Relaxed structures from a DFT study of a neutral Sn atom on Si's site in clean Si(001)-2×1, strained by +3.0% in its plane

They can include metastable forms and reference structures, such as a clean host or a free molecule. Learned potentials proposed many of the starting structures, and made any amorphous part.

A slab (H32Si223Sn), relaxed in r2SCAN+rVV10 with the first 64 atoms held:
256
Lattice="15.836 0 0 0 15.836 0 0 0 30" pbc="T T F"
H 1.154 1.98 6
H 2.805 1.98 6
H 5.113 1.98 6
H 6.764 1.98 6
H 9.072 1.98 6
H 10.723 1.98 6
H 13.031 1.98 6
H 14.682 1.98 6
H 1.154 5.939 6
H 2.805 5.939 6
H 5.113 5.939 6
H 6.764 5.939 6
H 9.072 5.939 6
H 10.723 5.939 6
H 13.031 5.939 6
H 14.682 5.939 6
H 1.154 9.898 6
H 2.805 9.898 6
H 5.113 9.898 6
H 6.764 9.898 6
H 9.072 9.898 6
H 10.723 9.898 6
H 13.031 9.898 6
H 14.682 9.898 6
H 1.154 13.857 6
H 2.805 13.857 6
H 5.113 13.857 6
H 6.764 13.857 6
H 9.072 13.857 6
H 10.723 13.857 6
H 13.031 13.857 6
H 14.682 13.857 6
Si 0 1.98 6.942
Si 3.959 1.98 6.942
Si 7.918 1.98 6.942
Si 11.877 1.98 6.942
Si 0 5.939 6.942
Si 3.959 5.939 6.942
Si 7.918 5.939 6.942
Si 11.877 5.939 6.942
Si 0 9.898 6.942
Si 3.959 9.898 6.942
Si 7.918 9.898 6.942
Si 11.877 9.898 6.942
Si 0 13.857 6.942
Si 3.959 13.857 6.942
Si 7.918 13.857 6.942
Si 11.877 13.857 6.942
Si 0 0 8.273
Si 3.959 0 8.273
Si 7.918 0 8.273
Si 11.877 0 8.273
Si 0 3.959 8.273
Si 3.959 3.959 8.273
Si 7.918 3.959 8.273
Si 11.877 3.959 8.273
Si 0 7.918 8.273
Si 3.959 7.918 8.273
Si 7.918 7.918 8.273
Si 11.877 7.918 8.273
Si 0 11.877 8.273
Si 3.959 11.877 8.273
Si 7.918 11.877 8.273
Si 11.877 11.877 8.273
Si 1.979 0 9.597
Si 5.938 0 9.604
Si 9.897 0 9.597
Si 13.856 0.001 9.604
Si 1.98 3.959 9.597
Si 5.939 3.959 9.605
Si 9.898 3.959 9.597
Si 13.857 3.959 9.605
Si 1.979 7.918 9.597
Si 5.938 7.918 9.605
Si 9.897 7.918 9.597
Si 13.856 7.918 9.605
Si 1.98 11.877 9.597
Si 5.939 11.877 9.604
Si 9.898 11.877 9.597
Si 13.857 11.876 9.604
Si 1.98 1.98 10.922
Si 5.938 1.98 10.936
Si 9.897 1.98 10.922
Si 13.857 1.98 10.936
Si 1.98 5.938 10.922
Si 5.938 5.938 10.936
Si 9.897 5.938 10.922
Si 13.857 5.938 10.936
Si 1.98 9.897 10.922
Si 5.938 9.897 10.935
Si 9.897 9.897 10.922
Si 13.856 9.897 10.936
Si 1.979 13.857 10.922
Si 5.938 13.857 10.934
Si 9.898 13.857 10.921
Si 13.857 13.857 10.931
Si 0.009 1.98 12.258
Si 3.951 1.98 12.257
Si 7.926 1.98 12.257
Si 11.868 1.98 12.257
Si 0.008 5.938 12.257
Si 3.951 5.939 12.257
Si 7.926 5.938 12.257
Si 11.869 5.939 12.257
Si 0.009 9.897 12.257
Si 3.951 9.897 12.257
Si 7.926 9.897 12.257
Si 11.868 9.897 12.257
Si 0.005 13.856 12.253
Si 3.951 13.857 12.256
Si 7.926 13.856 12.256
Si 11.871 13.857 12.253
Si 3.952 0 13.585
Si 7.932 -0.001 13.584
Si 0.009 3.96 13.587
Si 3.944 3.959 13.586
Si 7.926 3.959 13.586
Si 11.861 3.96 13.586
Si 0.016 7.917 13.586
Si 3.951 7.918 13.586
Si 7.933 7.918 13.585
Si 11.868 7.917 13.587
Si 0.006 11.879 13.583
Si 3.945 11.878 13.584
Si 7.925 11.877 13.585
Si 11.864 11.879 13.582
Si 0.013 15.834 13.582
Si 11.871 15.834 13.582
Si 5.944 -0.001 14.888
Si 13.861 0.001 14.888
Si 1.977 3.96 14.942
Si 5.934 3.959 14.889
Si 9.893 3.959 14.941
Si 13.851 3.96 14.888
Si 1.984 7.918 14.942
Si 5.943 7.918 14.888
Si 9.9 7.917 14.941
Si 13.862 7.917 14.887
Si 1.973 11.882 14.934
Si 5.933 11.878 14.888
Si 9.895 11.88 14.934
Si 13.851 11.876 14.887
Si 1.981 15.833 14.935
Si 9.904 15.831 14.934
Si 5.939 1.979 16.205
Si 13.857 1.982 16.206
Si 5.938 5.939 16.206
Si 13.856 5.939 16.206
Si 5.938 9.898 16.204
Si 13.856 9.895 16.206
Si 5.939 13.856 16.208
Si 13.857 13.856 16.202
Si 1.975 1.973 16.273
Si 9.904 1.972 16.272
Si 1.983 5.939 16.286
Si 9.894 5.938 16.285
Si 1.974 9.905 16.272
Si 9.902 9.903 16.273
Si 1.983 13.857 16.28
Si 9.894 13.856 16.279
Si 3.991 1.97 17.561
Si 7.888 1.97 17.56
Si 11.918 1.98 17.571
Si 15.796 1.982 17.572
Si 4.005 5.94 17.579
Si 7.871 5.938 17.578
Si 11.917 5.939 17.572
Si 15.796 5.938 17.572
Si 3.989 9.907 17.559
Si 7.886 9.907 17.56
Si 11.917 9.894 17.571
Si 15.795 9.897 17.57
Si 4.002 13.857 17.577
Si 7.875 13.856 17.577
Si 11.915 13.855 17.565
Si 15.798 13.858 17.565
Si 3.992 0.002 18.907
Si 7.837 0 18.904
Si 15.759 0 18.892
Si 4.029 3.943 18.887
Si 7.9 3.941 18.889
Si 11.955 3.962 18.9
Si 15.81 3.962 18.905
Si 3.976 7.937 18.889
Si 7.847 7.934 18.886
Si 11.903 7.915 18.906
Si 15.758 7.916 18.899
Si 4.04 11.876 18.904
Si 7.884 11.875 18.907
Si 11.954 11.877 18.892
Si 15.807 11.88 18.894
Si 11.906 15.833 18.893
Si 1.946 0.006 20.104
Si 9.867 -0.001 20.102
Si 2.015 3.968 20.116
Si 9.933 3.963 20.115
Si 1.944 7.915 20.115
Si 9.861 7.909 20.117
Si 2.011 11.878 20.102
Si 9.931 11.869 20.103
Si 5.97 3.843 20.296
Si 13.886 3.96 20.349
Si 13.828 7.917 20.348
Si 5.907 8.034 20.296
Si 13.886 11.884 20.335
Si 13.827 15.829 20.336
Si 5.967 11.889 20.368
Si 5.91 15.823 20.368
Si 1.976 1.984 21.399
Si 9.912 1.977 21.394
Si 1.947 5.943 21.428
Si 9.929 5.934 21.428
Si 1.966 9.901 21.395
Si 9.899 9.892 21.4
Si 1.977 13.86 21.392
Si 9.901 13.853 21.391
Si 13.858 1.968 21.709
Si 13.857 5.939 21.734
Si 13.856 9.909 21.709
Si 5.938 13.856 21.742
Si 13.857 13.856 21.721
Si 5.937 1.952 21.754
Sn 5.938 5.939 21.838
Si 5.938 9.925 21.756
Si 0.114 1.876 22.904
Si 8.076 1.905 22.927
Si 3.809 2.083 22.945
Si 11.769 2.069 22.911
Si 11.78 5.835 22.941
Si 0.098 6.043 22.941
Si 0.109 9.81 22.912
Si 8.067 9.793 22.946
Si 3.801 9.974 22.93
Si 11.763 10 22.904
Si 3.821 13.755 22.924
Si 11.75 13.751 22.911
Si 0.127 13.96 22.913
Si 8.056 13.956 22.921
Si 3.659 5.815 23.087
Si 8.216 6.064 23.088
Si 0.993 11.881 23.627
Si 8.942 11.877 23.626
Si 2.935 15.833 23.628
Si 10.886 15.832 23.623
Si 0.951 3.946 23.663
Si 9.022 3.951 23.707
Si 2.855 7.93 23.71
Si 10.924 7.93 23.662
Si 0.714 0.003 24.267
Si 8.67 0.007 24.255
Si 11.25 3.934 24.303
Si 0.627 7.944 24.304
Si 3.21 11.871 24.265
Si 11.163 11.872 24.266
Si 3.144 3.897 24.387
Si 8.73 7.98 24.393

A slab (H32Si223Sn), relaxed in r2SCAN+rVV10 with the first 64 atoms held:
256
Lattice="15.836 0 0 0 15.836 0 0 0 30" pbc="T T F"
H 1.154 1.98 6
H 2.805 1.98 6
H 5.113 1.98 6
H 6.764 1.98 6
H 9.072 1.98 6
H 10.723 1.98 6
H 13.031 1.98 6
H 14.682 1.98 6
H 1.154 5.939 6
H 2.805 5.939 6
H 5.113 5.939 6
H 6.764 5.939 6
H 9.072 5.939 6
H 10.723 5.939 6
H 13.031 5.939 6
H 14.682 5.939 6
H 1.154 9.898 6
H 2.805 9.898 6
H 5.113 9.898 6
H 6.764 9.898 6
H 9.072 9.898 6
H 10.723 9.898 6
H 13.031 9.898 6
H 14.682 9.898 6
H 1.154 13.857 6
H 2.805 13.857 6
H 5.113 13.857 6
H 6.764 13.857 6
H 9.072 13.857 6
H 10.723 13.857 6
H 13.031 13.857 6
H 14.682 13.857 6
Si 0 1.98 6.942
Si 3.959 1.98 6.942
Si 7.918 1.98 6.942
Si 11.877 1.98 6.942
Si 0 5.939 6.942
Si 3.959 5.939 6.942
Si 7.918 5.939 6.942
Si 11.877 5.939 6.942
Si 0 9.898 6.942
Si 3.959 9.898 6.942
Si 7.918 9.898 6.942
Si 11.877 9.898 6.942
Si 0 13.857 6.942
Si 3.959 13.857 6.942
Si 7.918 13.857 6.942
Si 11.877 13.857 6.942
Si 0 0 8.273
Si 3.959 0 8.273
Si 7.918 0 8.273
Si 11.877 0 8.273
Si 0 3.959 8.273
Si 3.959 3.959 8.273
Si 7.918 3.959 8.273
Si 11.877 3.959 8.273
Si 0 7.918 8.273
Si 3.959 7.918 8.273
Si 7.918 7.918 8.273
Si 11.877 7.918 8.273
Si 0 11.877 8.273
Si 3.959 11.877 8.273
Si 7.918 11.877 8.273
Si 11.877 11.877 8.273
Si 1.98 0.001 9.596
Si 5.939 0 9.605
Si 9.898 0 9.597
Si 13.857 0 9.605
Si 1.979 3.959 9.596
Si 5.938 3.959 9.605
Si 9.897 3.959 9.597
Si 13.856 3.959 9.605
Si 1.98 7.918 9.596
Si 5.939 7.918 9.605
Si 9.898 7.918 9.597
Si 13.857 7.918 9.605
Si 1.979 11.876 9.596
Si 5.938 11.877 9.605
Si 9.897 11.877 9.597
Si 13.856 11.877 9.605
Si 1.98 1.98 10.921
Si 5.938 1.98 10.936
Si 9.897 1.98 10.922
Si 13.857 1.98 10.936
Si 1.98 5.939 10.921
Si 5.938 5.939 10.936
Si 9.898 5.939 10.922
Si 13.857 5.938 10.936
Si 1.979 9.897 10.921
Si 5.938 9.897 10.936
Si 9.898 9.897 10.922
Si 13.857 9.897 10.936
Si 1.98 13.857 10.917
Si 5.938 13.856 10.936
Si 9.898 13.857 10.921
Si 13.857 13.857 10.936
Si 0.009 1.98 12.256
Si 3.95 1.981 12.257
Si 7.926 1.979 12.257
Si 11.868 1.98 12.257
Si 0.01 5.938 12.256
Si 3.949 5.939 12.256
Si 7.927 5.938 12.257
Si 11.868 5.939 12.257
Si 0.009 9.896 12.257
Si 3.95 9.897 12.256
Si 7.927 9.897 12.257
Si 11.869 9.898 12.257
Si 0.012 13.858 12.254
Si 3.947 13.855 12.254
Si 7.927 13.856 12.257
Si 11.868 13.857 12.257
Si 0.011 0 13.584
Si 7.926 -0.001 13.586
Si 11.861 0.001 13.585
Si 0.016 3.959 13.585
Si 3.949 3.961 13.586
Si 7.933 3.959 13.586
Si 11.868 3.96 13.587
Si 0.01 7.916 13.586
Si 3.943 7.918 13.585
Si 7.927 7.917 13.587
Si 11.862 7.918 13.586
Si 0.02 11.879 13.58
Si 3.948 11.877 13.584
Si 7.934 11.876 13.585
Si 11.869 11.878 13.586
Si 3.939 15.834 13.58
Si 1.976 0.001 14.944
Si 9.893 0.001 14.943
Si 13.854 0 14.882
Si 1.982 3.959 14.943
Si 5.943 3.96 14.886
Si 9.901 3.958 14.943
Si 13.862 3.959 14.886
Si 1.977 7.918 14.943
Si 5.933 7.918 14.886
Si 9.894 7.919 14.943
Si 13.852 7.917 14.886
Si 1.984 11.876 14.943
Si 5.941 11.877 14.882
Si 9.902 11.876 14.943
Si 13.868 11.883 14.878
Si 5.927 15.83 14.878
Si 5.925 1.972 16.189
Si 13.858 1.978 16.199
Si 5.939 5.94 16.205
Si 13.856 5.937 16.205
Si 5.937 9.899 16.199
Si 13.87 9.905 16.189
Si 5.935 13.854 16.2
Si 13.86 13.859 16.2
Si 1.977 1.982 16.286
Si 9.894 1.98 16.285
Si 1.98 5.939 16.284
Si 9.898 5.939 16.283
Si 1.982 9.895 16.286
Si 9.901 9.897 16.285
Si 1.98 13.857 16.283
Si 9.898 13.857 16.283
Si 4.001 1.979 17.574
Si 7.855 1.967 17.554
Si 11.924 1.976 17.569
Si 15.79 1.982 17.573
Si 4.002 5.935 17.573
Si 7.878 5.941 17.574
Si 11.917 5.936 17.574
Si 15.793 5.942 17.573
Si 4.005 9.895 17.573
Si 7.871 9.901 17.569
Si 11.94 9.91 17.554
Si 15.794 9.898 17.574
Si 4.001 13.854 17.572
Si 7.872 13.854 17.567
Si 11.923 13.859 17.567
Si 15.794 13.86 17.572
Si 11.952 0 18.899
Si 15.8 0.003 18.903
Si 7.802 3.946 18.875
Si 3.991 3.959 18.909
Si 11.913 3.953 18.904
Si 15.748 3.965 18.898
Si 4.048 7.912 18.899
Si 7.882 7.924 18.903
Si 11.993 7.931 18.875
Si 15.804 7.918 18.909
Si 3.995 11.874 18.903
Si 7.843 11.877 18.9
Si 11.922 11.881 18.895
Si 15.756 11.879 18.897
Si 4.039 15.834 18.897
Si 7.873 15.832 18.894
Si 9.832 3.819 20.028
Si 9.962 8.057 20.028
Si 2.011 0.001 20.099
Si 1.941 3.956 20.098
Si 2.018 7.921 20.098
Si 1.948 11.876 20.099
Si 9.88 11.9 20.092
Si 9.915 15.813 20.092
Si 5.963 -0.002 20.354
Si 13.88 0.002 20.353
Si 5.906 3.958 20.373
Si 13.828 3.965 20.368
Si 5.967 7.912 20.368
Si 13.889 7.919 20.373
Si 5.915 11.875 20.353
Si 13.832 11.878 20.354
Si 9.877 1.92 21.391
Si 1.976 1.979 21.395
Si 1.979 5.939 21.382
Si 1.984 9.898 21.394
Si 9.918 9.957 21.391
Si 1.98 13.856 21.39
Si 9.898 13.857 21.391
Sn 9.898 5.938 21.487
Si 5.94 1.974 21.742
Si 13.853 1.984 21.732
Si 5.943 9.893 21.732
Si 13.855 9.903 21.742
Si 5.942 13.853 21.733
Si 13.853 13.86 21.733
Si 5.901 5.941 21.772
Si 13.894 5.936 21.772
Si 3.825 1.88 22.922
Si 11.727 1.945 22.885
Si 0.126 2.075 22.923
Si 8.044 2.077 22.941
Si 0.165 5.841 22.923
Si 3.794 6.037 22.923
Si 3.833 9.801 22.923
Si 11.751 9.801 22.941
Si 8.068 9.935 22.885
Si 0.134 9.997 22.922
Si 8.054 13.738 22.915
Si 0.131 13.759 22.916
Si 3.828 13.953 22.916
Si 11.741 13.972 22.914
Si 7.846 5.836 23.198
Si 11.949 6.042 23.198
Si 1.008 -0.001 23.633
Si 8.912 -0.001 23.628
Si 2.944 3.952 23.643
Si 1.017 7.926 23.643
Si 2.952 11.878 23.633
Si 10.881 11.878 23.628
Si 10.92 4.033 23.715
Si 8.874 7.845 23.715
Si 11.136 0.042 24.238
Si 8.657 11.835 24.245
Si 0.724 3.954 24.276
Si 3.237 7.924 24.28
Si 0.729 11.88 24.27
Si 3.23 15.833 24.27
Si 8.632 3.911 24.397
Si 11.162 7.966 24.396

A slab (H32Si223Sn), relaxed in r2SCAN+rVV10 with the first 64 atoms held:
256
Lattice="15.836 0 0 0 15.836 0 0 0 30" pbc="T T F"
H 1.154 1.98 6
H 2.805 1.98 6
H 5.113 1.98 6
H 6.764 1.98 6
H 9.072 1.98 6
H 10.723 1.98 6
H 13.031 1.98 6
H 14.682 1.98 6
H 1.154 5.939 6
H 2.805 5.939 6
H 5.113 5.939 6
H 6.764 5.939 6
H 9.072 5.939 6
H 10.723 5.939 6
H 13.031 5.939 6
H 14.682 5.939 6
H 1.154 9.898 6
H 2.805 9.898 6
H 5.113 9.898 6
H 6.764 9.898 6
H 9.072 9.898 6
H 10.723 9.898 6
H 13.031 9.898 6
H 14.682 9.898 6
H 1.154 13.857 6
H 2.805 13.857 6
H 5.113 13.857 6
H 6.764 13.857 6
H 9.072 13.857 6
H 10.723 13.857 6
H 13.031 13.857 6
H 14.682 13.857 6
Si 0 1.98 6.942
Si 3.959 1.98 6.942
Si 7.918 1.98 6.942
Si 11.877 1.98 6.942
Si 0 5.939 6.942
Si 3.959 5.939 6.942
Si 7.918 5.939 6.942
Si 11.877 5.939 6.942
Si 0 9.898 6.942
Si 3.959 9.898 6.942
Si 7.918 9.898 6.942
Si 11.877 9.898 6.942
Si 0 13.857 6.942
Si 3.959 13.857 6.942
Si 7.918 13.857 6.942
Si 11.877 13.857 6.942
Si 0 0 8.273
Si 3.959 0 8.273
Si 7.918 0 8.273
Si 11.877 0 8.273
Si 0 3.959 8.273
Si 3.959 3.959 8.273
Si 7.918 3.959 8.273
Si 11.877 3.959 8.273
Si 0 7.918 8.273
Si 3.959 7.918 8.273
Si 7.918 7.918 8.273
Si 11.877 7.918 8.273
Si 0 11.877 8.273
Si 3.959 11.877 8.273
Si 7.918 11.877 8.273
Si 11.877 11.877 8.273
Si 1.979 0.001 9.596
Si 5.938 0 9.605
Si 9.897 0 9.597
Si 13.856 0 9.605
Si 1.98 3.959 9.596
Si 5.939 3.959 9.605
Si 9.898 3.959 9.597
Si 13.857 3.959 9.605
Si 1.979 7.918 9.596
Si 5.938 7.918 9.605
Si 9.897 7.918 9.597
Si 13.856 7.918 9.605
Si 1.98 11.876 9.596
Si 5.939 11.877 9.605
Si 9.898 11.877 9.597
Si 13.857 11.877 9.605
Si 1.979 1.98 10.921
Si 5.939 1.98 10.936
Si 9.898 1.98 10.922
Si 13.857 1.98 10.936
Si 1.979 5.939 10.921
Si 5.938 5.938 10.936
Si 9.897 5.939 10.922
Si 13.856 5.939 10.936
Si 1.98 9.897 10.921
Si 5.938 9.897 10.936
Si 9.897 9.897 10.922
Si 13.856 9.897 10.936
Si 1.98 13.857 10.917
Si 5.938 13.857 10.936
Si 9.897 13.857 10.921
Si 13.857 13.856 10.936
Si 0.009 1.98 12.257
Si 3.95 1.98 12.256
Si 7.927 1.98 12.257
Si 11.868 1.979 12.257
Si 0.009 5.938 12.256
Si 3.95 5.939 12.256
Si 7.927 5.938 12.257
Si 11.868 5.939 12.257
Si 0.009 9.897 12.256
Si 3.95 9.897 12.257
Si 7.926 9.898 12.257
Si 11.868 9.897 12.257
Si 0.012 13.854 12.253
Si 3.947 13.859 12.253
Si 7.927 13.856 12.257
Si 11.868 13.857 12.257
Si 3.948 0.001 13.584
Si 7.934 0 13.585
Si 11.869 0 13.586
Si 0.01 3.96 13.586
Si 3.943 3.96 13.585
Si 7.927 3.959 13.587
Si 11.862 3.959 13.585
Si 0.016 7.917 13.584
Si 3.949 7.917 13.586
Si 7.933 7.918 13.585
Si 11.868 7.918 13.587
Si 0.011 11.876 13.584
Si 3.939 11.88 13.58
Si 7.926 11.877 13.586
Si 11.861 11.877 13.585
Si 0.02 15.833 13.58
Si 1.984 0.001 14.943
Si 5.942 0 14.882
Si 9.902 0.001 14.943
Si 1.976 3.959 14.942
Si 5.933 3.959 14.886
Si 9.894 3.958 14.942
Si 13.852 3.96 14.886
Si 1.982 7.918 14.942
Si 5.943 7.917 14.886
Si 9.901 7.919 14.942
Si 13.862 7.918 14.886
Si 1.975 11.876 14.943
Si 5.927 11.884 14.878
Si 9.893 11.877 14.943
Si 13.853 11.877 14.882
Si 13.868 15.829 14.878
Si 5.937 1.977 16.198
Si 13.869 1.972 16.189
Si 5.939 5.937 16.205
Si 13.856 5.94 16.205
Si 5.926 9.905 16.189
Si 13.858 9.9 16.198
Si 5.935 13.859 16.2
Si 13.86 13.854 16.2
Si 1.981 1.982 16.286
Si 9.901 1.981 16.285
Si 1.979 5.939 16.283
Si 9.897 5.938 16.283
Si 1.978 9.895 16.286
Si 9.894 9.896 16.285
Si 1.979 13.857 16.283
Si 9.897 13.857 16.283
Si 4.005 1.981 17.573
Si 7.871 1.977 17.568
Si 11.94 1.966 17.554
Si 15.794 1.98 17.573
Si 4.002 5.941 17.572
Si 7.878 5.937 17.574
Si 11.917 5.94 17.574
Si 15.793 5.936 17.572
Si 4.001 9.897 17.573
Si 7.855 9.911 17.554
Si 11.924 9.901 17.568
Si 15.79 9.896 17.573
Si 4.001 13.859 17.572
Si 7.872 13.86 17.567
Si 11.923 13.854 17.567
Si 15.794 13.854 17.572
Si 3.994 0.002 18.903
Si 7.842 0.001 18.899
Si 15.756 -0.001 18.897
Si 11.994 3.945 18.875
Si 4.047 3.964 18.897
Si 7.882 3.953 18.904
Si 15.804 3.959 18.907
Si 3.991 7.918 18.907
Si 7.801 7.932 18.875
Si 11.912 7.924 18.903
Si 15.748 7.913 18.897
Si 4.038 11.878 18.897
Si 7.872 11.881 18.895
Si 11.953 11.876 18.899
Si 15.801 11.875 18.902
Si 11.922 15.832 18.895
Si 9.963 3.82 20.028
Si 9.832 8.058 20.028
Si 1.947 0.001 20.1
Si 2.018 3.956 20.097
Si 1.941 7.92 20.097
Si 2.012 11.876 20.1
Si 9.915 11.901 20.092
Si 9.88 15.813 20.092
Si 5.914 0.002 20.353
Si 5.967 3.967 20.368
Si 13.89 3.959 20.373
Si 5.904 7.918 20.373
Si 13.828 7.911 20.367
Si 5.961 11.878 20.354
Si 13.881 11.875 20.353
Si 13.833 15.834 20.354
Si 9.918 1.921 21.392
Si 1.982 1.98 21.394
Si 1.979 5.938 21.379
Si 1.976 9.897 21.394
Si 9.876 9.957 21.392
Si 1.979 13.856 21.39
Si 9.898 13.857 21.392
Sn 9.896 5.939 21.486
Si 5.939 1.986 21.73
Si 13.857 1.974 21.742
Si 5.939 9.902 21.743
Si 13.855 9.892 21.731
Si 5.938 13.859 21.732
Si 13.855 13.853 21.733
Si 5.899 5.937 21.772
Si 13.896 5.942 21.771
Si 0.135 1.879 22.924
Si 8.064 1.952 22.881
Si 3.83 2.081 22.923
Si 11.752 2.08 22.941
Si 3.792 5.839 22.922
Si 0.167 6.039 22.922
Si 0.129 9.796 22.922
Si 8.044 9.793 22.942
Si 11.729 9.929 22.881
Si 3.824 9.999 22.923
Si 11.743 13.741 22.914
Si 3.826 13.759 22.918
Si 0.132 13.954 22.918
Si 8.051 13.965 22.912
Si 11.95 5.834 23.197
Si 7.845 6.047 23.198
Si 2.95 0.001 23.628
Si 10.888 0 23.63
Si 1.019 3.951 23.639
Si 2.939 7.926 23.638
Si 1.008 11.876 23.628
Si 8.91 11.872 23.63
Si 8.871 4.038 23.716
Si 10.917 7.842 23.712
Si 8.661 0.042 24.219
Si 11.136 11.833 24.233
Si 3.237 3.956 24.286
Si 0.722 7.922 24.287
Si 3.229 11.88 24.275
Si 0.73 15.833 24.276
Si 11.162 3.912 24.399
Si 8.628 7.967 24.411
